Calculated properties

Formula, Case, Functional, Remark, Result
CH2CHCHCH2* dissociation to CH2CHCCH2* + H* on O/Rh(211) with 5.6 O atoms/nm², surface cell area 1.07 nm², harmonic transition-state theory on optB88-vdW//rev-vdW-DF2, "the same calculation in rev-vdW-DF2 missed its lab check on clean surfaces' barriers; the layer rearranges into a higher form than its reference, and a lower one may exist; the search may have missed a lower arrangement of the layer; any barrier to entering the layer is left out", "log10 γ (reaction probability per gas-phase collision with the surface, no blocking by the layer, 300 °C) 0.0"
the reaction SiH3Cl* → SiH2Cl* + H* on Si-terminated tetragonal MoSi2(112) precovered with 6.5 Br per nm², 1.24 nm² cell, harmonic transition-state theory on r2SCAN+rVV10//rev-vdW-DF2, "the same calculation in rev-vdW-DF2 missed its lab check on clean surfaces' barriers; the layer has a lower arrangement that the search missed; the barrier may be too high, as the path starts above the reactants' lowest state; the surface itself rearranges; the layer rearranges into a higher form than its reference, and a lower one may exist", "log10 γ (reaction probability per gas-phase collision with the surface, no blocking by the layer, 300 °C) -8.9"
the reaction HCOOH* → HCOO* + H* on Ru(0001) precovered with 5.9 CH3 per nm², 1.02 nm² cell, harmonic transition-state theory on r2SCAN+rVV10//rev-vdW-DF2, the same calculation in rev-vdW-DF2 missed its lab check on clean surfaces' barriers; any barrier to entering the layer is left out, "log10 γ (reaction probability per gas-phase collision with the surface, no blocking by the layer, 300 °C) 0.0"
conversion of adsorbed Ir(acac)(CO)2 into Ir(CH3C(O)CC(CH3)O)(CO)2* and H* on Ir(111) pre-covered with 5.0 C2H5 species nm⁻², "1.61 nm² cell, acac: acetylacetonate", harmonic transition-state theory on RPBE//rev-vdW-DF2, "the barrier may be too low, as DFT didn't follow the whole path; DFT didn't follow the whole path; may be too fast, as any rise to the separated fragments isn't counted", "log10 γ (reaction probability per gas-phase collision with the surface, no blocking by the layer, 300 °C) -36.1"
CH3CH2I* dissociation to CH2CH2I* + H* on F/Mo(110) with 10.7 F atoms/nm², surface cell area 1.12 nm², harmonic transition-state theory on rev-vdW-DF2, "this method missed its lab check on clean surfaces' barriers; the layer has a lower arrangement that the search missed; the barrier may be too high, as the path starts above the reactants' lowest state; the layer rearranges into a higher form than its reference, and a lower one may exist; any barrier to entering the layer is left out", "log10 γ (reaction probability per gas-phase collision with the surface, no blocking by the layer, 300 °C) -3.3"
surface reaction Si2Cl6* → SiCl2SiCl3* + Cl* on the (100) face of δ-Ni2Si (lattice axes ordered b < a < c) with Ni termination and 22.9 preadsorbed Ni per nm², surface cell area 1.05 nm², harmonic transition-state theory on RPBE//rev-vdW-DF2, "the saddle is mainly another motion than the bond's breaking; may be too fast, as any rise to the separated fragments isn't counted", base-10 logarithm of the reactive sticking coefficient at 300 °C -11.0
reaction AlH3(N(CH3)3)* → AlH2(N(CH3)3)* + H* on Al-terminated γ-TiAl(110) precovered with 7.3 Br per nm², surface cell area 1.37 nm², harmonic transition-state theory on RPBE//rev-vdW-DF2, "the layer has a lower arrangement that the search missed; the surface itself rearranges; counts from the reactant's rearranged layer; the top may be too high, as its layer is in a higher form than the reactant's; may include a further rebuilding of the surface; any barrier to entering the layer is left out; may be too fast, as any rise to the separated fragments isn't counted", "log10 γ (reaction probability per gas-phase collision with the surface, no blocking by the layer, 300 °C) -1.7"
reaction Ni(tmeda)Cl2* → Ni(tmeda)Cl* + Cl* on Al/Ni-terminated NiAl(110) precovered with 7.3 CH3 per nm², "1.64 nm² cell, tmeda: tetramethylethylenediamine", harmonic transition-state theory on RPBE//rev-vdW-DF2, "any barrier to entering the layer is left out; only an estimate, as no saddle converged; may be too fast, as any rise to the separated fragments isn't counted; may be bound too weakly, as this method favours another spin", "log10 γ (reaction probability per gas-phase collision with the surface, no blocking by the layer, 300 °C) -14.8"